Calculated properties

- LaIrSbO<sub>6</sub> in P-31m: MS1 (remark: doubtful: it includes the strain energy of another functional's geometry) E<sub>f</sub> -1.83 eV per atom
- AuSe2Br6 in P-1, at 3 GPa: r2SCAN+D3(BJ) average volume per atom 26.8 Å^3/atom
- Cu<sub>3</sub>AgTiTe<sub>4</sub> in I222, -2.4% biaxial strain in the (001) plane, other dimensions held: PBEsol theoretical band gap E<sub>g</sub> 0.85 eV
- Ba2Sr4N3H3 in C2/m, +1.5% biaxial strain in the (010) plane: r2SCAN+rVV10 average volume per atom 20.8 Å^3/atom
- Sr<sub>2</sub>Li<sub>2</sub>CoO<sub>2</sub>Se<sub>2</sub> in I4/mmm: SevenNet-l3i5 (machine-learned potential) (remark: doubtful: it relaxed to a cell whose proportions differ from the given one's by over 8%) Hill shear modulus 33.10 GPa, Young's modulus (Voigt–Reuss–Hill average) 84.83 GPa, C11 121.9 GPa, C12 61.10 GPa, C13 41.60 GPa, C33 75.54 GPa
- USnS in P4/nmm: HSEsol average volume per atom 22.3 Å^3/atom
- InLiO<sub>2</sub> in P6<sub>3</sub>/mmc, on the lattice of YLiO2: HSE06 (remark: doubtful) directionally averaged hole effective mass (harmonic mean) 1.945 mₑ
- PdAu<sub>5</sub>Zn<sub>4</sub> in Cmmm: HSE06 average volume per atom 15.9 Å^3/atom